Task: estimate the PBEsol result for trigonal TiSb2Rh9 (No. 164).
Answer: K0 242 GPa

Q: What does rVV10 give for ThOHBr (R-3m)?
A: The K0 is 49 GPa.